DD-RSH-CAM predicts that an Er_Hf center in ordered Hf0.5Zr0.5O2 (space group Cmmm, orthorhombic) has a displacement of Er from the lattice site in charge state +1 of 0.12 Å.